Simulation summary

Q: What does r²SCAN + SOC give for hole carriers in Sn3Ba4O10 (space group I4/mmm, #139) (remark: The holes are so heavy that they may hop rather than move in bands, which the calculation assumes)?
A: The absolute Seebeck coefficient S(T = 600 K) at doping level N = 1e+18 cm⁻³ is 827 μV K⁻¹, the absolute Seebeck coefficient S(T = 600 K) at doping level N = 1e+19 cm⁻³ is 629 μV K⁻¹, the absolute Seebeck coefficient S(T = 600 K) at doping level N = 1e+20 cm⁻³ is 430 μV K⁻¹ and the absolute Seebeck coefficient S(T = 600 K) at doping level N = 1e+21 cm⁻³ is 231 μV K⁻¹.

Q: What does r²SCAN + SOC give for hole carriers in cristobalite-like germanium diselenide (space group I-42d, #122)?
A: The absolute Seebeck coefficient S(T = 600 K) at doping level N = 1e+18 cm⁻³ is 657 μV K⁻¹, the absolute Seebeck coefficient S(T = 600 K) at doping level N = 1e+19 cm⁻³ is 462 μV K⁻¹, the absolute Seebeck coefficient S(T = 600 K) at doping level N = 1e+20 cm⁻³ is 286 μV K⁻¹ and the absolute Seebeck coefficient S(T = 600 K) at doping level N = 1e+21 cm⁻³ is 156 μV K⁻¹.

Task: estimate the HSE06 + SOC result for electrons in Cu2CdGeSe3S (space group Cm).
Answer: absolute Seebeck coefficient S(T = 600 K) at doping level N = 1e+18 cm⁻³ -318 μV K⁻¹, absolute Seebeck coefficient S(T = 600 K) at doping level N = 1e+19 cm⁻³ -144 μV K⁻¹ and absolute Seebeck coefficient S(T = 600 K) at doping level N = 1e+20 cm⁻³ -65 μV K⁻¹

Q: What does r²SCAN + SOC give for hole carriers in Ag3InP2O8 (space group C2/m, #12)?
A: The absolute Seebeck coefficient S(T = 600 K) at doping level N = 1e+18 cm⁻³ is 773 μV K⁻¹, the absolute Seebeck coefficient S(T = 600 K) at doping level N = 1e+19 cm⁻³ is 575 μV K⁻¹, the absolute Seebeck coefficient S(T = 600 K) at doping level N = 1e+20 cm⁻³ is 376 μV K⁻¹ and the absolute Seebeck coefficient S(T = 600 K) at doping level N = 1e+21 cm⁻³ is 178 μV K⁻¹.

Q: What does HSE06 + SOC give for electrons in ScNbNi2Sn2 (space group R3m)?
A: The absolute Seebeck coefficient S(T = 600 K) at doping level N = 1e+18 cm⁻³ is -472 μV K⁻¹, the absolute Seebeck coefficient S(T = 600 K) at doping level N = 1e+19 cm⁻³ is -459 μV K⁻¹, the absolute Seebeck coefficient S(T = 600 K) at doping level N = 1e+20 cm⁻³ is -267 μV K⁻¹ and the absolute Seebeck coefficient S(T = 600 K) at doping level N = 1e+21 cm⁻³ is -96 μV K⁻¹.

Task: estimate the HSE06 + SOC result for holes in Ca2(CN2)F2 (space group P-3m1) (remark: The holes are so heavy that they may hop rather than move in bands, which the calculation assumes).
Answer: absolute Seebeck coefficient S(T = 600 K) at doping level N = 1e+18 cm⁻³ 842 μV K⁻¹, absolute Seebeck coefficient S(T = 600 K) at doping level N = 1e+19 cm⁻³ 643 μV K⁻¹, absolute Seebeck coefficient S(T = 600 K) at doping level N = 1e+20 cm⁻³ 445 μV K⁻¹ and absolute Seebeck coefficient S(T = 600 K) at doping level N = 1e+21 cm⁻³ 248 μV K⁻¹

Task: estimate the r²SCAN + SOC result for n-type carriers in AuAgBaSe2 (space group Cmme, #67) (remark: The undoped crystal's own electrons and holes change the coefficient by 10 μV/K or more up to 10¹⁸ per cm³ at 900 K, and the second set's often at heavier doping and lower temperature too. Those values hang on the gap, and on giving electrons and holes the same relaxation time. r2SCAN usually makes a gap too narrow. HSE06 gives these bands a gap of 1.26 eV).
Answer: absolute Seebeck coefficient S(T = 600 K) at doping level N = 1e+18 cm⁻³ -606 μV K⁻¹, absolute Seebeck coefficient S(T = 600 K) at doping level N = 1e+19 cm⁻³ -409 μV K⁻¹, absolute Seebeck coefficient S(T = 600 K) at doping level N = 1e+20 cm⁻³ -224 μV K⁻¹ and absolute Seebeck coefficient S(T = 600 K) at doping level N = 1e+21 cm⁻³ -87 μV K⁻¹

Q: What does r²SCAN + SOC give for holes in Ca5(PO4)3F (space group P63/m) (remark: The holes are so heavy that they may hop rather than move in bands, which the calculation assumes)?
A: The absolute Seebeck coefficient S(T = 600 K) at doping level N = 1e+18 cm⁻³ is 811 μV K⁻¹, the absolute Seebeck coefficient S(T = 600 K) at doping level N = 1e+19 cm⁻³ is 613 μV K⁻¹, the absolute Seebeck coefficient S(T = 600 K) at doping level N = 1e+20 cm⁻³ is 415 μV K⁻¹ and the absolute Seebeck coefficient S(T = 600 K) at doping level N = 1e+21 cm⁻³ is 220 μV K⁻¹.

Q: What does HSE06 + SOC give for hole carriers in SnK2O2 (space group P2_12_12_1, #19)?
A: The absolute Seebeck coefficient S(T = 600 K) at doping level N = 1e+18 cm⁻³ is 660 μV K⁻¹, the absolute Seebeck coefficient S(T = 600 K) at doping level N = 1e+19 cm⁻³ is 462 μV K⁻¹, the absolute Seebeck coefficient S(T = 600 K) at doping level N = 1e+20 cm⁻³ is 268 μV K⁻¹ and the absolute Seebeck coefficient S(T = 600 K) at doping level N = 1e+21 cm⁻³ is 100 μV K⁻¹.

Q: What does r²SCAN + SOC give for hole carriers in SnCdAg2Te3S (space group Cm, #8) (remark: The undoped crystal's own electrons and holes change the coefficient by 10 μV/K or more up to 10¹⁸ per cm³ at 300 K, up to 10¹⁹ at 600 K and up to 10²⁰ at 900 K, and the second set's often at heavier doping and lower temperature too. Those values, of which some even have their sign reversed, hang on the gap, and on giving electrons and holes the same relaxation time. r2SCAN usually makes a gap too narrow. HSE06 gives these bands a gap of 0.57 eV)?
A: The absolute Seebeck coefficient S(T = 600 K) at doping level N = 1e+18 cm⁻³ is -41 μV K⁻¹, the absolute Seebeck coefficient S(T = 600 K) at doping level N = 1e+19 cm⁻³ is 290 μV K⁻¹, the absolute Seebeck coefficient S(T = 600 K) at doping level N = 1e+20 cm⁻³ is 208 μV K⁻¹ and the absolute Seebeck coefficient S(T = 600 K) at doping level N = 1e+21 cm⁻³ is 96 μV K⁻¹.

Task: estimate the HSE06 + SOC result for n-type carriers in RhNaRb2F6 (space group Fm-3m, #225).
Answer: absolute Seebeck coefficient S(T = 600 K) at doping level N = 1e+18 cm⁻³ -757 μV K⁻¹, absolute Seebeck coefficient S(T = 600 K) at doping level N = 1e+19 cm⁻³ -558 μV K⁻¹, absolute Seebeck coefficient S(T = 600 K) at doping level N = 1e+20 cm⁻³ -361 μV K⁻¹ and absolute Seebeck coefficient S(T = 600 K) at doping level N = 1e+21 cm⁻³ -169 μV K⁻¹

Task: estimate the HSE06 + SOC result for electrons in CaBiGaB2O7 (space group Cmm2).
Answer: absolute Seebeck coefficient S(T = 600 K) at doping level N = 1e+18 cm⁻³ -692 μV K⁻¹, absolute Seebeck coefficient S(T = 600 K) at doping level N = 1e+19 cm⁻³ -494 μV K⁻¹, absolute Seebeck coefficient S(T = 600 K) at doping level N = 1e+20 cm⁻³ -299 μV K⁻¹ and absolute Seebeck coefficient S(T = 600 K) at doping level N = 1e+21 cm⁻³ -122 μV K⁻¹

Q: What does HSE06 + SOC give for holes in SrPS4 (space group P-1)?
A: The absolute Seebeck coefficient S(T = 600 K) at doping level N = 1e+18 cm⁻³ is 594 μV K⁻¹, the absolute Seebeck coefficient S(T = 600 K) at doping level N = 1e+19 cm⁻³ is 397 μV K⁻¹, the absolute Seebeck coefficient S(T = 600 K) at doping level N = 1e+20 cm⁻³ is 212 μV K⁻¹ and the absolute Seebeck coefficient S(T = 600 K) at doping level N = 1e+21 cm⁻³ is 73 μV K⁻¹.

Task: estimate the HSE06 + SOC result for hole carriers in Li2VO6P (space group Pna2_1, #33) (remark: The holes are so heavy that they may hop rather than move in bands, which the calculation assumes).
Answer: absolute Seebeck coefficient S(T = 600 K) at doping level N = 1e+18 cm⁻³ 811 μV K⁻¹, absolute Seebeck coefficient S(T = 600 K) at doping level N = 1e+19 cm⁻³ 612 μV K⁻¹, absolute Seebeck coefficient S(T = 600 K) at doping level N = 1e+20 cm⁻³ 414 μV K⁻¹ and absolute Seebeck coefficient S(T = 600 K) at doping level N = 1e+21 cm⁻³ 216 μV K⁻¹

Q: What does r²SCAN + SOC give for hole carriers in MgK6O4 (space group P6_3mc, #186)?
A: The absolute Seebeck coefficient S(T = 600 K) at doping level N = 1e+18 cm⁻³ is 739 μV K⁻¹, the absolute Seebeck coefficient S(T = 600 K) at doping level N = 1e+19 cm⁻³ is 541 μV K⁻¹, the absolute Seebeck coefficient S(T = 600 K) at doping level N = 1e+20 cm⁻³ is 343 μV K⁻¹ and the absolute Seebeck coefficient S(T = 600 K) at doping level N = 1e+21 cm⁻³ is 155 μV K⁻¹.

Task: estimate the HSE06 + SOC result for n-type carriers in Zr3GeO8 (space group I-42m, #121).
Answer: absolute Seebeck coefficient S(T = 600 K) at doping level N = 1e+18 cm⁻³ -757 μV K⁻¹, absolute Seebeck coefficient S(T = 600 K) at doping level N = 1e+19 cm⁻³ -559 μV K⁻¹, absolute Seebeck coefficient S(T = 600 K) at doping level N = 1e+20 cm⁻³ -363 μV K⁻¹ and absolute Seebeck coefficient S(T = 600 K) at doping level N = 1e+21 cm⁻³ -184 μV K⁻¹